Simulation summary

reaction [Co(H2O)6]²⁺ + C6H12NO4⁻ ⇌ [Co(C6H12NO4)(H2O)2]⁺ + 4 H2O in aqueous solution, ligand, in any protonation state: bicinate by LC-ωPBE-D3(BJ)/SMD//B3LYP-D4 with no outer waters (remark: the same calculation in ωB97M-V/SMD missed its lab check; the method's mean absolute error on like measurements is 10.4 log units) => log₁₀ K_bind (25 °C) 20.1
formation of [Mn(H2PO4)2(H2O)4] from [Mn(H2PO4)(H2O)5]⁺ and H2PO4⁻ in aqueous solution with loss of H2O, ligand, in any protonation state: phosphate by ωB97M-V/SMD//B3LYP-D4 with 12 explicit outer waters (remark: this method missed its lab check; the method's mean absolute error on like measurements is 2.5 log units) => log₁₀ K_bind (25 °C) 0.6, standard reaction free energy ΔG° at 25 °C -3.2 kJ/mol
ligand substitution [Ce(H2O)8]³⁺ + SO3²⁻ → [Ce(SO3)(H2O)7]⁺ + H2O in water, ligand, in any protonation state: sulfite by PBE0-D3(BJ)/SMD//B3LYP-D4 with 12 explicit outer waters (remark: the same calculation in ωB97M-V/SMD missed its lab check; the method's mean absolute error on like measurements is 3.3 log units) => log₁₀ K_bind (25 °C) 7.0
complexation equilibrium [Ru(C2O4)(H2O)4](aq) + C2O4²⁻(aq) ⇌ [Ru(C2O4)2(H2O)2]²⁻(aq) + 2 H2O, ligand, in any protonation state: oxalate by ωB97M-V/SMD//B3LYP-D4 with 12 explicit outer waters plus a DLPNO-CCSD(T) correction found without them (remark: the same calculation in ωB97M-V/SMD missed its lab check; the method's mean absolute error on like measurements is 2.3 log units) => log₁₀ K_bind (25 °C) 5.5
solution-phase equilibrium C4H4O6²⁻ + [Ge(H2O)4]²⁺ ⇌ [Ge(C4H4O6)(H2O)]⁰ + 3 H2O (solvent: water), ligand, in any protonation state: L-tartrate by r²SCAN-D4/SMD//B3LYP-D4 with no outer waters (remark: the same calculation in ωB97M-V/SMD missed its lab check; the method's mean absolute error on like measurements is 10.1 log units) => log₁₀ K_bind (25 °C) 27.0
the aqueous equilibrium [CoI(H2O)5]⁺ + I⁻ ⇌ [CoI2(H2O)4] + H2O by r²SCAN-D4/SMD//B3LYP-D4 with no outer waters (remark: the same calculation in ωB97M-V/SMD missed its lab check; the method's mean absolute error on like measurements is 10.1 log units) => log₁₀ K_bind (25 °C) 1.2
the aqueous equilibrium [InBr(H2O)5]²⁺ + Br⁻ ⇌ [InBr2(H2O)4]⁺ + H2O by PBE0-D3(BJ)/SMD//B3LYP-D4 with no outer waters (remark: the same calculation in ωB97M-V/SMD missed its lab check; the method's mean absolute error on like measurements is 10.0 log units) => log₁₀ K_bind (25 °C) 11.3
[Sc(H2O)7]³⁺(aq) + C6H4O2²⁻(aq) ⇌ [Sc(C6H4O2)(H2O)4]⁺(aq) + 3 H2O, ligand, in any protonation state: catecholate by LC-ωPBE-D3(BJ)/SMD//B3LYP-D4 with no outer waters (remark: the same calculation in ωB97M-V/SMD missed its lab check; the method's mean absolute error on like measurements is 10.4 log units) => log₁₀ K_bind (25 °C) 40.6
formation of [Hg(CH2N5)2(H2O)2] from [Hg(CH3N5)(OH)(H2O)2]⁺ and CH2N5⁻ in aqueous solution with loss of H2O, ligand, in any protonation state: 5-aminotetrazolate by ωB97M-V/SMD//B3LYP-D4 with no outer waters (remark: this method missed its lab check; the method's mean absolute error on like measurements is 9.3 log units) => log₁₀ K_bind (25 °C) 10.0, standard reaction free energy ΔG° at 25 °C -56.8 kJ/mol
the aqueous equilibrium [Sc(C6H4O2)(H2O)4]⁺ + C6H4O2²⁻ ⇌ [Sc(C6H4O2)2(H2O)2]⁻ + 2 H2O, ligand, in any protonation state: catecholate by ωB97M-V/C-PCM//B3LYP-D4 with no outer waters (remark: the same calculation in ωB97M-V/SMD missed its lab check) => log₁₀ K_bind (25 °C) 37.4
formation of [Pb(H2PO4)2(H2O)3] from [Pb(H2PO4)(H2O)4]⁺ and H2PO4⁻ in aqueous solution with loss of H2O, ligand, in any protonation state: phosphate by DLPNO-CCSD(T)/CBS//B3LYP-D4 plus ωB97M-V/SMD solvation with no outer waters (remark: the same calculation in ωB97M-V/SMD missed its lab check; the method's mean absolute error on like measurements is 9.5 log units) => log₁₀ K_bind (25 °C) 6.9
the aqueous equilibrium [Mn(C2H7NO)(H2O)4]²⁺ + C2H7NO ⇌ [Mn(C2H7NO)2(H2O)2]²⁺ + 2 H2O, ligand, in any protonation state: ethanolamine by ωB97M-V/SMD//B3LYP-D4 with no outer waters (remark: this method missed its lab check; the method's mean absolute error on like measurements is 9.3 log units) => log₁₀ K_bind (25 °C) 4.1, standard reaction free energy ΔG° at 25 °C -23.5 kJ/mol
the aqueous equilibrium [V(H2O)6]³⁺ + C2H6O7P2²⁻ ⇌ [V(C2H6O7P2)(H2O)4]⁺ + 2 H2O, ligand, in any protonation state: 1-hydroxyethane-1,1-diphosphonate by PBE0-D3(BJ)/SMD//B3LYP-D4 with 12 explicit outer waters (remark: the same calculation in ωB97M-V/SMD missed its lab check; the method's mean absolute error on like measurements is 3.3 log units) => log₁₀ K_bind (25 °C) 10.6
complexation of [V(H2O)6]³⁺ by C6H5O7³⁻ in aqueous solution, forming neutral [V(C6H5O7)(H2O)3] and releasing 3 H2O, ligand, in any protonation state: citrate by r²SCAN-D4/SMD//B3LYP-D4 with no outer waters (remark: the same calculation in ωB97M-V/SMD missed its lab check; the method's mean absolute error on like measurements is 10.1 log units) => log₁₀ K_bind (25 °C) 40.9
I⁻ coordination to the [ZnI(H2O)5]⁺ cation in water, giving neutral [ZnI2(H2O)2] with loss of 3 H2O by LC-ωPBE-D3(BJ)/SMD//B3LYP-D4 with no outer waters (remark: the same calculation in ωB97M-V/SMD missed its lab check; the method's mean absolute error on like measurements is 10.4 log units) => log₁₀ K_bind (25 °C) 9.2